Crystal & Space group & System & Theory & Remark & Result \\
\hline
BaPtSb & P-6m2 & (0001) surface, ending in half a plane of Ba over PtSb & r2SCAN+rVV10 & - & work function Φ 1.52 eV \\
Al1.875As0.125O3 & R-3c & random alloy & HSE06 & The semilocal gap was 0.10 eV narrower at other k-points than at the end members' valleys, so the gap is too wide by about that & calculated fundamental gap including spin–orbit effects 5.03 eV \\
Ge8Se7S & P-1 & Se on S's site, in the growth that favours it most & r2SCAN+rVV10 with HSE06 band edges & - & E$_{form}$ at the VBM (q = 0) -0.02 eV \\
rhombohedral KZn4P3 & R-3m, #166 & antisite phosphorus on the zinc sublattice (PZn), multiplicity 6, Wyckoff letter c, fractional position 0, 0, 0.41 & HSE06 & - & transition level ε(+3/+1) measured from the VBM 0.18 eV; transition level ε(+3/+1) measured down from the CBM 1.01 eV \\
Ni2Ge3O8 & C2/m & (110) surface, ending in O over O and Ni & r2SCAN+U & - & occupied surface-state level above the bulk VBM 0.38 eV; tensile surface stress τ averaged over in-plane directions 0.9 N/m \\
Ru$_{2}$Ge$_{3}$ & P$\bar{4}$c2, tetragonal & (100) surface, outermost layer a half-occupied layer of Ge, subsurface Ge and 2 Ru, from the bulk band edges & r2SCAN & - & ionization potential (IP) 4.55 eV \\
Zn$_{3}$BeTe$_{4}$ & P$\bar{4}$3m, cubic & point defect Te$_{Zn}$ & HSE06 & further charges may be stable & transition level ε(+2/+1) measured from the VBM 0.23 eV; transition level ε(+2/+1) measured down from the CBM 2.55 eV; transition level ε(+1/0) measured from the VBM 0.51 eV; transition level ε(+1/0) measured down from the CBM 2.27 eV; transition level ε(0/-2) measured from the VBM 1.52 eV; transition level ε(0/-2) measured down from the CBM 1.25 eV \\
ZnAl2S4 & Fd-3m & Al vacancy, in the growth that favours it most & r2SCAN with HSE06 band edges & further charges may be stable & E$_{form}$ at the VBM (q = -3) 8.10 eV \\
SrTi$_{0.75}$Ru$_{0.25}$O$_{3}$ & Pm$\bar{3}$m, cubic & random substitutional alloy & HSE06 & - & calculated energy gap 1.09 eV \\
MgCd$_{2}$ZnSe$_{4}$ & I$\bar{4}$, tetragonal & (110) surface, outermost layer Se, subsurface MgCd, from the bulk band edges & HSE06 & - & EA 4.13 eV \\
K$_{2}$MnS$_{2}$ & Ibam, orthorhombic & (130) surface, outermost layer K, subsurface a half-occupied layer of S and KS, from the bulk band edges & r2SCAN+rVV10 & - & ionization potential (IP) 2.87 eV \\
Sr$_{3}$Si$_{2}$As$_{4}$ & C2/c, monoclinic & (001) surface, outermost layer Si, subsurface As, from the bulk band edges & r2SCAN+rVV10 & - & EA 3.07 eV \\
Ba6SrZr(BO3)6 & R-3 & Ni on Zr's site & r2SCAN with HSE06 band edges & further charges may be stable & transition level ε(0/-1) measured from the VBM 1.69 eV; transition level ε(0/-1) measured down from the CBM 4.19 eV; transition level ε(-1/-2) measured from the VBM 2.05 eV; transition level ε(-1/-2) measured down from the CBM 3.83 eV; transition level ε(-2/-3) measured from the VBM 5.30 eV; transition level ε(-2/-3) measured down from the CBM 0.58 eV \\
Mg2AsN3 & Cmc21 & N on As's site & HSE06 & - & transition level ε(-1/-2) measured from the VBM 3.52 eV; transition level ε(-1/-2) measured down from the CBM 0.59 eV \\
ZnTa$_{2}$O$_{6}$ (zinc tantalate) & Pbcn, orthorhombic & point defect Mn$_{Zn}$ & r2SCAN with HSE06 band edges & - & emission FWHM at 300 K for electron capture in charge state +2 0.72 eV \\
ordered Cd$_{0.8}$Zn$_{0.2}$Se & R3m, rhombohedral & point defect Se$_{Cd}$, 3a site at (0, 0, 0.4) & r2SCAN+rVV10 with HSE06 band edges & - & number of unpaired electrons in the +2 charge state 0.00; number of unpaired electrons in the +1 charge state 1; number of unpaired electrons in the 0 charge state 0.00; number of unpaired electrons in the -1 charge state 1; number of unpaired electrons in the -2 charge state 0.00 \\